First-principles data

r2SCAN+rVV10 predicts that a 5-layer stack of BN in Ab Bc Ca Ac Ca stacking (sites lettered from the bottom, anions in capitals) (remark: not checked against measurements) has an E_VBM(K) − E_vac (top side) of -5.849 eV, a proportion of the valence-band-edge state localised in layer 1 from the bottom of 100 %, a proportion of the valence-band-edge state localised in layer 2 from the bottom of 0.00 %, a proportion of the valence-band-edge state localised in layer 3 from the bottom of 0.00 %, a proportion of the valence-band-edge state localised in layer 4 from the bottom of 0.00 % and a proportion of the valence-band-edge state localised in layer 5 from the bottom of 0.00 %.
r2SCAN predicts that the Ti_Cu-H_i pair in cubic Cu [Fm-3m] (108-site supercell) has a Ti–H interatomic distance (most energetically favourable geometry identified) of 1.96 Å.